DFT results

We ran AK13 on monoclinic CoSbP (No. 14) (remark: doubtful: the gap is so narrow that the bands may be inverted) and found that its mean electron effective mass is 0.92 m_e.
We ran AM05 on a (11-20) slab of rhombohedral Y3C2 (No. 166) (film thickness 5.4 Å) (remark: doubtful: it includes the strain energy of another functional's geometry) and found that its surface energy is 1.6 J/m2.
We ran HSE06 on the (100) surface of BiSb3Te6 (Imm2) (4.3 Å film) (remark: doubtful) and found that its density of states within about 0.2 eV of the Fermi level is 0.321 states/eV per atom.
We ran PBEsol on trigonal Nb2Mo2Co3 (No. 156) (remark: doubtful) and found that its density of states within about 0.4 eV of the Fermi level is 1.024 states/eV per atom and its energy of mixing from Mo4Co3 and Nb4Co3 in the P6/mmm structure is -19.33 meV/atom.
We ran r2SCAN on a (100) slab of tetragonal KNaCdSnS4 (No. 82) (film thickness 7.0 Å) and found that its electron affinity is 3.8 eV.
When the point defect Ga_{Rh}^{×} (14-fold site) in tetragonal Sc2Rh5GaB2 (No. 127) (40 atoms per supercell, pure elements as reference) is calculated with r2SCAN, the formation energy is 2.2 eV.
When tetragonal CsBr2F (No. 123) is calculated with HISS, the mean electron effective mass is 0.45 m_e.
We ran WC on monoclinic Pt2Ni5Ga2 (No. 12) and found that its computed band gap is 0.0 eV.
When the point defect Cl_{F} (next to 2 Co) in Ag2CoAlF7 weberite (1 of 28 replaced) is calculated with HSE06, the lattice constant a is 7.463 Å, the lattice constant b is 10.17 Å, the lattice constant c is 7.686 Å, the mean distance from the doped site to its 2 nearest neighbours is 2.445 Å and the change in volume per atom is 1.764 %.
When a (100) slab of tetragonal Sr5O4 (No. 87) (film thickness 8.2 Å) is calculated with HISS+SOC (remark: doubtful: so small a gap may close between the k-points), the computed band gap is 0.0 eV.
When cubic HfPdZn2 (No. 216) is calculated with r²SCAN+rVV10 (remark: doubtful: it includes the strain energy of another functional's geometry), the formation energy is -0.4 eV/atom.
We ran r²SCAN+rVV10 on a (100) slab of tetragonal CaCoNiSi2 (No. 119) (film thickness 5.8 Å) and found that its density of states within about 0.2 eV of the Fermi level is 0.567 states/eV per atom.
We ran r2SCAN on Rh substituting for Ir (13-fold site) in Ir3Si (I4/mcm) (4.17% Rh) and found that its lattice constant a is 5.241 Å, its lattice constant c is 7.977 Å, its mean distance from the doped site to its 13 nearest neighbours is 2.732 Å and its change in volume per atom is -0.140 %.
We ran r2SCAN on the point defect V_{Au}^{×} in trigonal Ca2Au3Zn6 (No. 157) (33 atoms/cell) and found that its density of states within about 0.4 eV of the Fermi level is 0.406 states/eV per atom.
When AuAgCuIn3 (C2/m) is calculated with PBEsol, the formation energy is 0.0 eV/atom.
When the point defect Co_{Si} in silicon-III (1 of 64 replaced) is calculated with PBEsol+DMFT, the largest lasting moment of a d shell in the paramagnet is 0.245 μB and the largest instantaneous moment of a d shell is 1.340 μB.
We ran HSE06 on a (100) slab of tetragonal Nb2Fe (No. 139) (film thickness 4.7 Å) and found that its computed band gap is 0.0 eV.
We ran HSE06 on the (010) surface of BaZnO2 (Pna21) (11.0 Å film) and found that its ionization energy is 4.5 eV.
When BaMgAuAg (R3m) is calculated with r²SCAN+SOC, the density of states within about 0.4 eV of the Fermi level is 0.466 states/eV per atom.
We ran PBEsol+DMFT on the point defect Pd_{W} in omega-tungsten diboride (with 6.25% palladium) and found that its largest lasting moment of a d shell in the paramagnet is 0.018 μB and its largest instantaneous moment of a d shell is 0.885 μB.
We ran rVV10 on monoclinic Ta2SnTe6 (No. 12) and found that its computed band gap is 0.0 eV.
We ran HSE06 on a (11-20) slab of rhombohedral Ca2AuO2Br (No. 166) (film thickness 9.4 Å) and found that its ionization energy is 5.1 eV.
When tetragonal CuMn5S8 (No. 119) is calculated with PBEsol, the lattice constant a is 6.746 Å and the lattice constant c is 9.534 Å.
We ran HSE06 on a (10-10) slab of trigonal BaLa2Se3 (No. 164) (film thickness 3.8 Å) and found that its work function is 3.0 eV.
We ran HSE06 on a (010) slab of monoclinic InAl2N3 (No. 9) (film thickness 14.6 Å) and found that its mean distance to the nearest neighbour is 1.900 Å, its distance between the film's outermost nuclei is 12.90 Å and its shortest distance between two atoms is 1.775 Å.
We ran PBEsol+SOC on the point defect V_{Mg}^{×} in tetragonal ordered Mg0.5Cd0.5O (No. 122) (32 atoms/cell) and found that its net spin moment of the cell is 1.999 μB, its largest spin moment on one atom is 0.376 μB and its largest orbital moment on one atom, in size is 0.004 μB.
When Li3NbO4 (Pmn21) is calculated with LDA (remark: doubtful), the mean electron effective mass is 2.55 m_e.
When a (110) surface slab of Cs2CrF6 (≈13 Å thick, F → Br substitution at the outermost F sites) is calculated with HSE12 (remark: doubtful: this k-mesh is coarse for a metal), the work function is 7.0 eV.
When a neutral I vacancy (site 2 of 2) in SnI2O6F2 (P21) (44-atom cell, from the pure elements) is calculated with r²SCAN+rVV10, the formation energy is 4.2 eV.
We ran LDA on orthorhombic Ca2HfThBr12 (No. 25) and found that its mean electron effective mass is 1.10 m_e.
When Sb substituting for Sn (site 1 of 4) in Si3GeSn2 (P3m1) (1 in 12) is calculated with PBEsol, the density of states within about 0.4 eV of the Fermi level is 0.216 states/eV per atom.
When the point defect V_{Pd}^{×} (site 2 of 7) in orthorhombic Pd13In3 (No. 38) (32 atoms/cell) is calculated with GAM, the density of states within about 0.4 eV of the Fermi level is 0.791 states/eV per atom.